First-principles data

compound	symmetry	theory	incompressibility [GPa]
tetragonal Na₂CaMgAs₂	No. 115	N12	30
monoclinic BaSr₂Pd₆Sn₃	No. 12	PET-MAD-S 1.6 (machine-learned potential)	57